{"compound": "tetragonal SnTi₂N₃Br", "space_group": "P4/mmm", "system": "neutral vacant nitrogen site (VN) (6-fold site), 28-atom cell, from the pure elements", "method": "GGA-PBEsol", "defect formation energy [eV]": 0.83}
{"compound": "trigonal SnSi₅C₆", "space_group": "P3m1", "system": "neutral vacant silicon site (VSi) (site 5 of 5), 36-atom cell, from the pure elements", "method": "SevenNet-l3i5 (machine-learned potential)", "defect formation energy [eV]": 6.65}